At the ωB97X-D3(BJ) level, gas-phase Co(acac)2 + Cl -> Co(CH$_3$C(O)CHC(CH$_2$)O)(acac) + HCl (acac: acetylacetonate) shows a Hirshfeld charge of Co in the first product of 0.42 e, an interatomic distance R(Cl-H) of the newly created bond in the second product of 1.28 Å, a Mayer bond order of the new Cl-H bond in the second product of 0.99 and a Hirshfeld partial charge q(Cl) in the second product of -0.13 e.